Computed values

r2SCAN gives a (01-12)-oriented surface of Gd15Cu16ScO48 in R3 (remark: perhaps lowered by a distortion) a surface energy γ of 1.44 J/m2.
r2SCAN predicts that Sc2Ta2C3 in C2/m has a volume of 13.5 Å³ per atom.
a calculation of effective masses (r2SCAN on HSE06's structure, without spin-orbit coupling) predicts that Mg2AlAsN4 in Pmn21 has an electron density-of-states effective mass of 0.31 m₀, a hole density-of-states effective mass of 4.41 m₀, an average hole effective mass of 1.75 m₀, a minimum energy separation to the next conduction band for states near the CBM of 1.44 eV, a minimum directional electron effective mass of 0.24 m₀ and a m*e along the heaviest axis of 0.37 m₀.
r2SCAN+rVV10 gives a (0001)-oriented surface of Be in P63/mmc a surface energy γ of 1.97 J/m2. In the lab, Be (hcp, P63/mmc) shows a mean surface energy of 1 J/m².
r2SCAN+rVV10 predicts that a (12-32)-oriented surface of Sr4CoO6 in R-3c (without spin polarization) (remark: perhaps lowered by a distortion) has a surface energy γ of 1.21 J/m2.
r2SCAN+rVV10 predicts that Sr2CdTeO6 in Fm-3m has a volume of 13.7 Å³ per atom.
r2SCAN gives SrNiGa3 in I4mm a {001} Wulff area fraction of 0.0 %.
r2SCAN predicts that a (102)-oriented surface of ordered In0.5Al0.5N in I-42d has a r²SCAN adsorption energy E_ads of molecularly adsorbed H2 of -0.18 eV.
optB86b-vdW predicts that ZrTiSe4 in P2/m has a ΔHf of -1.24 eV per atom.
r2SCAN gives B_i in Y5Zr3N8 in R-3m (remark: with one N atom pushed out of its site) a binding energy Eb of one inserted B atom of -3.45 eV and a volume occupied by a single inserted B atom of 16.7 Å3.
r2SCANh predicts that LiAg7Al8O16 in P1 has a theoretical band-gap energy of 2.27 eV.
HSE06 predicts that Mg2V4O9 in C2/c has a theoretical band-gap energy of 1.10 eV.
r2SCAN predicts that Ni2HfSi in Pnma has a net spin moment of 0.00 μB per atom.
r2SCAN predicts that a (0001)-oriented surface of CaCu4P2 in R-3m has a vacuum work function of 3.75 eV.
the study of a defect (r2SCAN+rVV10, against HSE06's band edges) predicts that interstitial H in tetradymite-type Bi2Te2Se in R-3m has a mid-gap defect formation energy in the most favourable chemical-potential limit of 1.47 eV.
r2SCAN gives a neutral Ag vacancy in Ag2ZnSiSe4 in I-4 (Ag-rich) an E_f of 0.73 eV.
r2SCAN, with HSE06's ε∞ predicts that Nd3FeO6 in Cmc21 has an εs of 14.3.
r2SCAN predicts that Mg15Ga in P-6m2 has a {0001} Wulff area fraction of 22.1 %.
r2SCAN gives a (021)-oriented surface of Ga8Nb7PO32 in Cm a surface energy γ of 0.74 J/m2.
r2SCAN gives HoFe2Ge2 in I4/mmm a bulk modulus B of 116 GPa.
r2SCAN gives a (001)-oriented surface of Ta5Ni in C2/m (without spin polarization) a surface energy γ of 2.55 J/m2.
r2SCAN+rVV10 gives MnW17Se36 in Amm2 (remark: the magnetic order is undecided) a largest local moment of 2.38 μB, a magnetisation μ0M of 0.01 T and an energetic preference for ferromagnetism over the lowest-lying alternative ordering of 0.0 meV per magnetic atom.
DD-r2SCANH with spin-orbit coupling predicts that BaY2F8 in C2/m has an Eg^dir − Eg (DD-r2SCANH) of 0.06 eV.
r2SCAN+rVV10 gives B2 HfRu a bulk modulus B of 214 GPa.
r2SCAN gives a (110)-oriented surface of Na3LiWO5 in P-1 a surface energy γ of 0.52 J/m2.
r2SCAN (on a learned potential's structures, which DFT didn't relax again where its forces were small, with any size correction from that potential's own relaxations) predicts that K2Si4O9 in P-1 has a copper interstitial migration energy along the most favorable pathway of 0.841 eV.
r2SCAN+rVV10 predicts that NaCuSe in P4/nmm has a ΔHf of -0.72 eV per atom.
r2SCAN gives Cu2MnSiTe4 in I-42m a ΔHf of -0.23 eV per atom.
derived from a search for surface states (r2SCAN) gives BaZn2O3 in Immm (remark: may differ on a face or cut of like energy) a surface-to-bulk band gap ratio (semilocal DFT) of 96 %.
r2SCAN gives Co2Ni2Cu in P-3m1 a calculated density of 9.23 g/cm^3, an energy relative to competing phases of 31 meV atom⁻¹, an energy of cohesion of 4.52 eV per atom and an electronic density of states at the Fermi level N(EF) of 0.63 per eV per atom.
r2SCAN predicts that a (001)-oriented surface of NaAu4Cd2 in I4/mmm has a surface energy γ of 0.86 J/m2.
PBEsol gives CaTi2O4 in Cmcm a ΔHf of -3.07 eV per atom.